DFT results

With AM05, we obtain for a neutral B interstitial in B3Si [Imma] (in the boron-rich limit, using a cell of 32 atoms) (remark: doubtful: it includes the strain energy of another functional's geometry) a formation energy of 3.48 eV.
With PBEsol, we obtain for a neutral Ag-on-As antisite (site 2 of 2) in Ba8AgAs5 [I-4] (28-atom cell, from the pure elements) a formation energy of 2.80 eV.